1. monoclinic AgCaSbTe₃ (space group No. 11): r²SCAN shifted to the HSE06 gap + SOC b-axis refractive index at 589 nm 4.65, refractive index at 589 nm nearly parallel to a* 4.71, refractive index (589 nm, 9° from c) 5.55
2. orthorhombic BaGeHgSe₄ (space group No. 40): r²SCAN+rVV10 shifted to the HSE06 gap refractive index na at 589 nm 2.65, b-axis refractive index at 589 nm 2.70, c-axis refractive index at 589 nm 2.92